Computed values

| Crystal | Symmetry | Theory | E_opt (lowest bright exciton, with any SOC correction) [eV] |
|---|---|---|---|
| Li2(OH)I | Pnma | derived from HSE06, and from the Bethe-Salpeter equation (on r2SCAN's bands, from G0W0's gap), with any spin-orbit correction | 5.92 |
| Ba3Ga4O9 | P-1 | derived from HSE06, and from the Bethe-Salpeter equation (on r2SCAN's bands, from G0W0's gap), with any spin-orbit correction | 5.12 |